{"compound": "amorphous InGaZnO4 generated with a cooling rate of 270 K/ps", "system": "O atom (bonded to 2 In and 2 Zn at 1.93 to 2.22 Å), quenched sample no. 4, free of defects", "method": "r2SCAN with semicore states", "remark": "such values missed their lab check; a learned potential made the glass", "¹⁷O quadrupole coupling C_Q (eQV_zz/h) [MHz]": 2.00}